HSE06 on r2SCAN geometries predicts that an O atom (neighbours Ga at 1.91 Å (which has 4 O), Ga at 1.95 Å (4 O), Ga at 2.05 Å (5 O), Ga at 2.23 Å (5 O); 2.84 Å from the defect) at an O vacancy with one H 2.1 Å away (charge -1; as H on metal; the missing O was bonded to 3 Ga; the metals nearest to the vacant site are Ga at 1.7 Å, In at 1.7 Å, Ga at 2.7 Å, Ga at 3.3 Å and Ga at 3.4 Å) in amorphous In-Ga oxide (In:Ga = 1:1) (remark: such values missed their lab check; a learned potential made the glass; metals trap two of the electrons, and in HSE06 such forms are almost never as stable as charge +1; includes a lasting rearrangement of the glass) has a ¹⁷O quadrupolar coupling constant C_Q of 3.56 MHz and an asymmetry parameter η of the electric field gradient tensor of 0.66. LAK on r2SCAN geometries predicts that an O atom (bonded to 3 In at 2.07 to 2.11 Å) in amorphous In-Ga-Zn oxide (In:Ga:Zn = 10:1:1) (defect-free, quenched sample 6) (remark: such values missed their lab check; a learned potential made the glass) has a ¹⁷O quadrupolar coupling constant C_Q of 2.89 MHz. rev-vdW-DF2 predicts that the reaction cyclo[C(CH3)(Si)CHCHCHCH]* → (MeCp)* + Si* on Si-terminated ZrSi2(021) (axes c < a < b) has a carbon-silicon distance in the activated complex (bond being broken) of 2.37 Å, a ν_imag of the transition state (magnitude, slab frozen) of 46 cm-1, a transition-state net Bader charge of the adsorbate of -0.41 e and a zero-point vibrational energy correction to the forward reaction barrier of -0.02 eV. HSEsol gives the (Zn_Al + Y_Al) complex in sapphire (Al2O3) (minimum-energy configuration at every charge state) (remark: not checked against measurements) a (+/0) level relative to the valence band maximum of 0.62 eV, a pressure derivative of the (+1/0) level position above the valence-band maximum of -9 meV/GPa and a pressure coefficient of EC − ε(+1/0) of 58 meV/GPa. r2SCAN gives a Ga atom (bonded to 4 O; 2.48 Å from the defect) at interstitial H (charge -1; as a hydroxyl; nearest metals Ga at 2.5 Å, In at 2.6 Å, Ga at 2.8 Å, In at 2.9 Å and Ga at 2.9 Å) in amorphous In-Ga-O with In:Ga = 1:2 (remark: such values missed their lab check; a learned potential made the glass; metals trap two of the electrons, and in HSE06 such forms are almost never as stable as charge +1; includes a lasting rearrangement of the glass) a NQCC C_Q for Ga-71 of 18.0 MHz and an asymmetry parameter η of the electric field gradient tensor of 0.31. DD-RSH-CAM predicts that an As_Al center in ordered Ga0.75Al0.25P (P-43m) (ordered alloy) has a (2+/+) level relative to the valence band maximum of 1.05 eV, a (2+/+) level's depth below the conduction band minimum of 1.32 eV, a (+/0) level relative to the valence band maximum of 1.45 eV and a (+/0) level's depth below the conduction band minimum of 0.92 eV. PBE0-D3(BJ) on r2SCAN+rVV10 geometries predicts that the reaction Si-O + H2 → Si-H + H-O of one molecule with one Si-O bond in Si4O5N2 in non-crystalline form (one Si–O–Si linkage of 94° picked for low TS energy, reacting bond 1.69 Å, with 3 N and 1 O on the attacked Si and 2 Si on the leaving O) (remark: the same calculation in r2SCAN+rVV10 missed its lab check on reaction energies; a learned potential made the glass) has an E(product) − E(empty glass) − E(free molecule) of -0.10 eV. r2SCAN predicts that an O atom (bonded to 4 Zn; 2.91 Å from the defect) at interstitial H (charge +1; as a hydroxyl; nearest metals Zn at 2.5 Å, Zn at 2.6 Å, Zn at 2.6 Å, Zn at 2.7 Å and Zn at 2.7 Å) in amorphous Ga-Zn-O with Ga:Zn = 1:5 (remark: such values missed their lab check; a learned potential made the glass; includes a lasting rearrangement of the glass) has a ¹⁷O quadrupolar coupling constant C_Q of -2.56 MHz and an asymmetry parameter η of the electric field gradient tensor of 0.41. rev-vdW-DF2//r2SCAN+rVV10 predicts that the etch step (*N)(*O)2Si(NH2) + HF(g) → (*O)2SiF(NH2) + *NH (HF breaking the Si-N back bond) on a-Si2N2O (1.7 NH2 nm⁻², 3.4 OH nm⁻², 3.4 NH nm⁻²) (fourfold-coordinated Si, initially 1.63/1.64 Å from its O neighbors and 1.71/1.72 Å from its N neighbors, 1.72 Å bond dissociates, 1.18 nm² simulation cell) (remark: r2SCAN+rVV10 missed its lab check on barriers; a lower path may exist; its edge-sharing tetrahedra may be unusually reactive; one patch of a glass that a learned potential made; one site of one small amorphous model; the surface is metastable, as it has a lower form) has an activation energy from the adsorbed state of 1.35 eV, a transition-state energy minus the sum of the isolated reactant energies of 0.41 eV and a reverse activation barrier of 0.91 eV. r2SCAN ΔSCF on r2SCAN+rVV10 geometries predicts that a surface Ti atom (bonded to 5 O, and to N of the adsorbate; 0.8 Å below the adsorbate-free surface's top heavy atom) beside intact adsorbed aniline on clean anatase TiO2(101) (θ = 0.86 nm⁻²) (remark: less sure, as electrons probably drifted into a level that the hole pulls down; less sure for a transition metal in a compound) has a ΔBE(Ti 2p3/2) vs. the substrate peak of -0.17 eV and a Ti 2p3/2 XPS shift due to final-state effects, measured from the substrate's own peak of 0.08 eV. transition-state theory with Eckart tunneling on PBE0-D3(BJ)//ωB97X-D3(BJ) predicts that the gas-phase abstraction Si(CH3)3(N(CH3)2) + NH2 → Si(CH2)(CH3)2(N(CH3)2) + NH3 has a log10 rate constant (cm3 molecule-1 s-1, 100 °C, high-P limit) of -15.1, a log10 rate constant (cm3 molecule-1 s-1, 200 °C, high-P limit) of -14.9, a log10 rate constant (cm3 molecule-1 s-1, 300 °C, high-P limit) of -14.6 and a log10 rate constant (cm3 molecule-1 s-1, 400 °C, high-P limit) of -14.5. DD-PBE0 on r2SCAN+rVV10 geometries gives Ruddlesden-Popper Sr5Ti4O13 in which La occupies 2 of the Sr sites and Sc occupies 2 of the Ti sites in each 2-formula-unit cell (lowest-energy configuration found, relaxed to zero stress, space group P-1) (remark: not checked against measurements) a computed band gap Eg of 3.67 eV.